DFT results

hexagonal MgPb3 (space group P-6m2, no. 187) was studied in r2SCAN meta-GGA, where its net magnetic moment μ equals 0.00 μ_B/atom.

tetragonal AgZn2BO4 (space group I-42m, no. 121) was studied in r2SCAN meta-GGA, where its net magnetic moment μ equals 0.00 μ_B/atom.

α-zirconium tetrafluoride was studied in r2SCAN meta-GGA, where its net magnetic moment μ equals 0.00 μ_B/atom.

tetragonal Hf5Ru3 (space group P4/mmm, no. 123) was studied in r2SCAN meta-GGA, where its net magnetic moment μ equals 0.00 μ_B/atom.

CaW2B6 (space group Immm) was studied in r2SCAN meta-GGA, where its net magnetic moment μ equals 0.00 μ_B/atom.

Within r2SCAN meta-GGA, orthorhombic Pd8GaGe2 (space group Immm, no. 71) is found to have a net magnetic moment μ of 0.00 μ_B/atom.

Within r2SCAN meta-GGA, rhombohedral Ba3Lu4O9 (space group R3, no. 146) is found to have a net magnetic moment μ of 0.00 μ_B/atom.

orthorhombic Al2GeS (space group Pna2_1, no. 33) was studied in r2SCAN meta-GGA, where its net magnetic moment μ equals 0.00 μ_B/atom.

tetragonal Zr4TaC4 (space group I4/m, no. 87) was studied in DFT (PBEsol), where its net magnetic moment μ equals 0.00 μ_B/atom.

orthorhombic Ba2Sr3Pd (space group Cmcm, no. 63) was studied in DFT (PBEsol), where its net magnetic moment μ equals 0.00 μ_B/atom.

tetragonal KAg2SbS4 (space group I-42m, no. 121) was studied in r²SCAN+rVV10, where its net magnetic moment μ equals 0.00 μ_B/atom.

Within r2SCAN meta-GGA, rhombohedral Y2CSe (space group R-3m, no. 166) is found to have a net magnetic moment μ of 0.00 μ_B/atom.

Within r²SCAN+U, RbMoO(PO4)Cl (space group P4/nmm) is found to have a net magnetic moment μ of 0.00 μ_B/atom.

Within r2SCAN meta-GGA, orthorhombic CsPd2Sb (space group Pmmn, no. 59) is found to have a net magnetic moment μ of 0.00 μ_B/atom.

Within r²SCAN+rVV10, Sb4(P2Se6)3 (space group P21/c) is found to have a net magnetic moment μ of 0.00 μ_B/atom.

wolframite-type manganese molybdate (space group P2/c, no. 13) was studied in r2SCAN meta-GGA, where its net magnetic moment μ equals 0.00 μ_B/atom.